DFT results

r2SCAN + spin-orbit coupling predicts that Ba3 Li1 O6 Sb1 in R-3c has a r2SCAN gap with SOC of 3.94 eV. DFT-r2SCAN gives TiAl5 in P6322 a Ti 3d PDOS at EF (states/eV/Ti atom) of 0.99 and an Al 3p PDOS at EF (states/eV/Al atom) of 0.18.